DFT results

With DFT (r2SCAN), we obtain for PdP3O9 (Cc) a CB effective mass m_e* at 9° from the a* direction of 3.0 mₑ, an electron effective mass along b of 8.6 mₑ and an electron effective mass m_e* at 9° from c of 47 mₑ.

With r2SCAN+rVV10, we obtain for KNdSiS4 (P21) an electron effective mass along b of 0.80 mₑ, an electron m* at 14° relative to the a axis of 1.2 mₑ and an electron effective mass along a direction 14° from the reciprocal axis c* of 4.1 mₑ.

Calculations on MgMnO(AsO4) (P2_12_12_1, No. 19) with r2SCAN+U yield an electron effective mass m_e* along the a direction of 0.93 mₑ, an electron effective mass along b of 1.3 mₑ and an effective mass of electrons along the crystallographic c axis of 1.4 mₑ.

With r2SCAN+rVV10, we obtain for Ca(HSeO4)2·H2O (P21/c) an electron m* at 6° relative to the a axis of 0.57 mₑ, an electron effective mass along a direction 6° from the reciprocal axis c* of 0.64 mₑ and an electron effective mass along b of 0.71 mₑ.

Calculations on LiNbO3 (R3m, No. 160) with DFT (r2SCAN) yield an electron mass m* in the basal (ab) plane of 1.2 mₑ and an effective mass of electrons along the crystallographic c axis of 1.1 mₑ.

With DFT (r2SCAN), we obtain for CaY2O4 (Pnma, No. 62) an electron effective mass along b of 0.76 mₑ, an effective mass of electrons along the crystallographic c axis of 0.92 mₑ and an electron effective mass m_e* along the a direction of 1.4 mₑ.

With DFT (r2SCAN), we obtain for Rb3Tl3PtO8 (R-3m, No. 166) an electron mass m* in the basal (ab) plane of 0.55 mₑ and an effective mass of electrons along the crystallographic c axis of 0.52 mₑ.

Calculations on Ba2PaSe2S2 (I4/mmm) with r2SCAN+rVV10 yield an electron mass m* in the basal (ab) plane of 8.0 mₑ and an effective mass of electrons along the crystallographic c axis of 8.0 mₑ.

Calculations on Mg2Mn(PO4)2 (P21/c) with r2SCAN+U yield an electron effective mass along b of 0.50 mₑ, an electron effective mass m_e* at 18° from c of 0.51 mₑ and a CB effective mass m_e* at 18° from the a* direction of 0.52 mₑ.

Calculations on CaZrSi6O15·2H2O (C2/m) with DFT (r2SCAN) yield an electron effective mass along b of 1.7 mₑ, an electron effective mass m_e* at 2° from c of 4.0 mₑ and a CB effective mass m_e* at 2° from the a* direction of 7.2 mₑ.

Calculations on NaMgBeF5 (C2/c, No. 15) with DFT (r2SCAN) yield an electron effective mass m_e* at 15° from c of 0.59 mₑ and an electron effective mass perpendicular to that direction of 0.60 mₑ.

With r2SCAN+rVV10, we obtain for H2Te2S4 (P1, No. 1) an effective mass of electrons at an angle of 23° to [110] of 0.23 mₑ, an effective mass of electrons at an angle of 12° to [1−10] of 2.1 mₑ and an electron effective mass along a direction 9° from the reciprocal axis c* of 5.5 mₑ.

Calculations on Ba2Cd(OH)6 (P2_1/c, No. 14) with DFT (r2SCAN) yield an electron effective mass along b of 0.41 mₑ, an electron m* at 16° relative to the a axis of 0.42 mₑ and an electron effective mass along a direction 16° from the reciprocal axis c* of 0.43 mₑ.

With r2SCAN+rVV10, we obtain for TlPb2Cl5 (P2_1/c, No. 14) an electron effective mass m_e* along the a direction of 0.53 mₑ, an effective mass of electrons along the crystallographic c axis of 0.81 mₑ and an electron effective mass along b of 2.1 mₑ.

With DFT (r2SCAN), we obtain for Y2MgPtO6 (R3, No. 146) an electron mass m* in the basal (ab) plane of 3.3 mₑ and an effective mass of electrons along the crystallographic c axis of 2.0 mₑ.

Calculations on stibivanite-2M (VSb2O5) with r2SCAN+U yield an electron effective mass m_e* at 3° from c of 0.72 mₑ, an electron effective mass along b of 1.0 mₑ and a CB effective mass m_e* at 3° from the a* direction of 2.5 mₑ.

Calculations on K3PuSb2Te6 (C2/m, No. 12) with r2SCAN+rVV10 yield an electron effective mass m_e* along the a direction of 9.5 mₑ and an electron effective mass along b of 16 mₑ.

With r2SCAN+rVV10, we obtain for Tl2NpCl4F2 (C2/m) an electron effective mass along b of 4.8 mₑ.

With r2SCAN+rVV10, we obtain for ZnInGaSe4 (I-4, No. 82) an electron mass m* in the basal (ab) plane of 0.15 mₑ and an effective mass of electrons along the crystallographic c axis of 0.18 mₑ.

Calculations on TlNbOCl4 (C2, No. 5) with r2SCAN+rVV10 yield an effective mass of electrons along the crystallographic c axis of 0.64 mₑ and an electron effective mass along b of 1.6 mₑ.

Calculations on CaZrTeO6 (P312, No. 149) with DFT (r2SCAN) yield an electron mass m* in the basal (ab) plane of 0.53 mₑ and an effective mass of electrons along the crystallographic c axis of 0.83 mₑ.

Calculations on CaAlNpO6 (P-31c, No. 163) with DFT (r2SCAN) yield an electron mass m* in the basal (ab) plane of 24 mₑ and an effective mass of electrons along the crystallographic c axis of 45 mₑ.

With r2SCAN+U+rVV10, we obtain for Mg2CrBr6 (C2/m, No. 12) an electron effective mass along b of 7.8 mₑ and an electron effective mass m_e* along the a direction of 11 mₑ.

With r2SCAN+rVV10, we obtain for C6H9ClN2O2 (C2/c, No. 15) an electron effective mass along b of 2.0 mₑ and an effective mass of electrons along the crystallographic c axis of 2.2 mₑ.